First-principles data

In5NP4 in R3m; LDA (remark: doubtful: it includes the strain energy of another functional's geometry); formation energy -0.1 eV/atom
Bi3OSe3 in P6_3/m, neutral bismuth vacancy defect, 28-site supercell, all Δμ = 0 relative to the elemental phases; PBEsol (remark: doubtful); formation energy 0.2 eV
YRh2GaSi in P4/nmm; PBEsol; bulk modulus 158 GPa
InLi2Ni in F-43m, cobalt atom occupying a nickel lattice site, with 25% cobalt; r2SCAN (remark: doubtful); change in volume per atom 1.340 %
CsNaS2Zn, (001)-cut slab, film thickness ~8 Å, plane indexed on the ordered lattice, Se replacing the outermost S atoms; HSEsol; theoretical band gap 2.9 eV
CrW8 in I4/mmm; vdW-DF-cx (remark: doubtful: it includes the strain energy of another functional's geometry); formation energy 0.0 eV/atom
La4Se5Y in I4/m; PBEsol; volume 26 Å³/atom
β-trigermanium tetranitride in P6_3/m, zinc atom occupying a germanium lattice site, on 1 of 18 sublattice sites; PBEsol (remark: doubtful: the moment doesn't fit the electron count, so bands are partly filled on this k-mesh); net spin moment of the cell 1.666 μB; largest spin moment on one atom 0.432 μB
Al2Rh in P-62m, (10-10) face, 12.3 Å thin film; MVS; theoretical band gap 0.0 eV
Cs2NaInBr6 in Fm-3m, neutral Br vacancy, 30-atom cell; PBEsol; theoretical widest gap near the Fermi level 1.633 eV; theoretical gap between filled and empty levels 0.000 eV
CIn2OY6 in Fm-3m; PBEsol; density of states within about 0.4 eV of the Fermi level 0.396 states/eV per atom
Co2MoPt, (100)-cut slab, thickness ≈ 7 Å, Ir substituted for the outermost Co; r2SCAN (remark: doubtful); work function 5.1 eV
Sb6S4Te5 in C2/m, sheet, 1 layer; MS-B86bl (remark: doubtful: it includes the strain energy of another functional's geometry); formation energy -0.1 eV/atom
BaAg2Sb2 in P4/nmm, (110) surface, 4.8 Å film; r2SCAN; mean distance to the nearest neighbour 2.898 Å; distance between the film's outermost nuclei 3.090 Å; shortest distance between two atoms 2.740 Å
Fe4InTi in F-43m, tungsten atom occupying a titanium lattice site, on 1 of 4 sublattice sites; BEEF-vdW (remark: doubtful: it includes the strain energy of another functional's geometry); substitution energy 1.6 eV
LaRhSn2 in P2_1/m; HSE06; volume 23 Å³/atom